First-principles data

formula	symmetry	system	functional	result
CeRu2Si2	I4/mmm	-3% biaxial strain in the (100) plane	MACE-MPA-0 (machine-learned potential)	strain energy per atom 17.94 meV atom⁻¹; average in-plane stress (σxx + σyy)/2 (tensile > 0) -5.826 GPa
Ag4 Ni1 Pd1 Sn2	Pm, monoclinic	(001) in-plane biaxial strain of +2%	MACE-MPA-0 (machine-learned potential)	strain energy per atom 4.570 meV atom⁻¹; average in-plane stress (σxx + σyy)/2 (tensile > 0) 2.081 GPa
Co1 S2 Se2 V2	Cm, monoclinic	(001) in-plane biaxial strain of +1%	PET-OMat-S (machine-learned potential)	strain energy per atom 1.567 meV atom⁻¹; average in-plane stress (σxx + σyy)/2 (tensile > 0) 1.531 GPa
Si1 Yb1	Cmcm, orthorhombic	(100) in-plane biaxial strain of +3%	PET-OMat-S (machine-learned potential)	strain energy per atom 19.62 meV atom⁻¹; average in-plane stress (σxx + σyy)/2 (tensile > 0) 4.771 GPa
Ca1 I8 Pb3	-	nanosheet, strained +3% along both in-plane axes	PET-MAD-S 1.6 (machine-learned potential)	strain energy per atom 6.448 meV atom⁻¹; mean in-plane stress (σxx + σyy)/2 (negative in compression) 0.529 N/m
Nb3 Te4	P63/m, hexagonal	(0001) in-plane biaxial strain of +0.5%	SevenNet-l3i5 (machine-learned potential)	strain energy per atom 0.272 meV atom⁻¹; average in-plane stress (σxx + σyy)/2 (tensile > 0) 0.327 GPa
HfTiN2	P3m1	+0.5% uniaxial strain along [1-100]	MACE-MPA-0 (machine-learned potential)	strain energy per atom 0.287 meV atom⁻¹; uniaxial stress σ (positive in tension) 1.725 GPa
Ag2 Sr1	Imma, orthorhombic	+3% biaxial strain parallel to (001), zero out-of-plane strain	SevenNet-l3i5 (machine-learned potential)	strain energy per atom 11.47 meV atom⁻¹; average in-plane stress (σxx + σyy)/2 (tensile > 0) 2.084 GPa